Simulation summary

Sc4NiCu2Ga (space group R-3m) by DFT (r2SCAN) => unscreened intraband plasma energy 4.61 eV, unscreened plasma energy (minimum over polarisation directions) 4.33 eV, lowest plasmon energy 13.54 eV, solar absorptance αs (opaque) 45 %, luminous transmittance of a 10 nm thick film 38 %, hyperbolic bandwidth 0.00 eV
CsCuSbSe3 (space group P21/m) by r2SCAN+rVV10 => average Bader volume of Cs 37.2 Å3, average Bader volume of Cu 13.6 Å3, average Bader volume of Sb 20.4 Å3, average Bader volume of Se 33.3 Å3
Ca6Sn2NCl (space group Fm-3m) by r2SCAN+rVV10 => E_form -1.22 eV/atom
Cs2BaHgF6 (space group Fm-3m) by DFT (r2SCAN) => m*_DOS (electrons) 0.66 m₀, effective density of states at the conduction band edge at 300 K 1.4e+19 cm^-3, energy separation between the two lowest conduction bands 2.90 eV, hole effective mass 1.5 m₀, mh* (DOS) 12 m₀, VB effective density of states at 300 K 1e+21 cm^-3
Cu2SF (space group Imma) by DFT (r2SCAN) => real relative permittivity (n² − k²) at 633 nm -3.1, imaginary part of the dielectric function at 633 nm 4.7
C18H16S2 (space group P-1) by r2SCAN+rVV10 => occupation n_2p per C atom 3.1, occupied C 2p band center relative to the valence band maximum -6.68 eV, occupation n_1s per H atom 0.6, occupied H 1s band center relative to the valence band maximum -6.52 eV, occupation n_3p per S atom 4.0, occupied S 3p band center relative to the valence band maximum -4.86 eV
Tl3Bi2NpTe6 (space group C2/m) by r2SCAN+rVV10 shifted to the HSE06 gap => theoretical E_onset − Eg 0.40 eV, direct absorption edge (α = 10 μm⁻¹) 1.80 eV, 589 nm absorption coefficient due to k-conserving transitions 31 per μm, photovoltaic efficiency limit of a 0.5 μm film from direct optical transitions 21.5 %
NbMoIr6 (space group P-6m2) by DFT (r2SCAN) => E_form -0.52 eV/atom
Sc4Mg2Hf (space group Cmmm) by DFT (r2SCAN) => volume per atom 24.3 Å3/atom
TiFeNiZn (space group F-43m) by DFT (r2SCAN) => imaginary part of the interband dielectric function at 3 eV 20, imaginary part of the interband dielectric function at 5 eV 7.8
C8H10Cl2N6Zn (space group C2/c) by r2SCAN+rVV10 shifted to the HSE06 gap => refractive index n along [010] at λ = 589 nm 1.64, n (λ = 589 nm, E at 17° to c) 1.81, n(589 nm) at 25° from the a axis 1.97
RbMgInBr4 (space group P21/m) by r2SCAN+rVV10 => volume per atom 34.0 Å3/atom
Pt6CuZn5 (space group Immm) by DFT (r2SCAN) => DOS(EF) 0.23 per eV per atom
Sc2NiRu (space group P4/mmm) by DFT (r2SCAN) => G-modulus 64.7 GPa, E-modulus 167 GPa, Poisson ratio (ν) 0.29, density ρ 6.50 g/cm3, bulk modulus 133 GPa, universal elastic anisotropy index 0.26
FrIF6 (space group R-3) by DFT (r2SCAN) => EFG tensor eigenvalue Vzz for F 13.2 ×10²¹ V/m², F quadrupolar asymmetry parameter ηQ 0.06
LiVI4 (space group P-1) by r2SCAN+U+rVV10 shifted to the HSE06 gap => theoretical E_onset − Eg 0.29 eV, direct absorption edge (α = 10 μm⁻¹) 1.78 eV, 589 nm absorption coefficient due to k-conserving transitions 8.1 per μm, photovoltaic efficiency limit of a 0.5 μm film from direct optical transitions 23.3 %
CoMn(PO4)2 (space group P1) by r2SCAN+U => mean net atomic charge of Co from Bader analysis 1.65 e, mean net atomic charge of Mn from Bader analysis 2.09 e, mean net atomic charge of P from Bader analysis 3.90 e, mean net atomic charge of O from Bader analysis -1.44 e
Ag8Zn2In (space group C2/m) by DFT (r2SCAN) => real relative permittivity (n² − k²) at 633 nm -16, imaginary part of the dielectric function at 633 nm 5.7
CeCuTeS (space group P21/c) by DFT (r2SCAN) => net magnetization 0.25 μB per atom
C12H9Br2NO2S (space group P-1) by r2SCAN+rVV10 => m*_DOS (electrons) 8.3 m₀, effective density of states at the conduction band edge at 300 K 6e+20 cm^-3, energy separation between the two lowest conduction bands 0.16 eV, hole effective mass 11 m₀, mh* (DOS) 8.1 m₀, VB effective density of states at 300 K 5.8e+20 cm^-3
FrRh(SO4)2 (space group P-1) by DFT (r2SCAN) => volume per atom 15.2 Å3/atom
V5W4Mn (space group P4/mmm) by DFT (r2SCAN) => imaginary part of the interband dielectric function at 0.5 eV 98, imaginary part of the interband dielectric function at 0.75 eV 45, imaginary part of the interband dielectric function at 1 eV 35, imaginary part of the interband dielectric function at 1.25 eV 34, imaginary part of the interband dielectric function at 1.5 eV 31, imaginary part of the interband dielectric function at 2 eV 24
Cs2CeSnSe4 (space group P2/m) by r2SCAN+rVV10 => CBM effective mass 17.00 m₀
MgInGaTe4 (space group I-4) by r2SCAN+rVV10 => theoretical smallest direct gap 1.82 eV, theoretical Eg (with SOC) 1.48 eV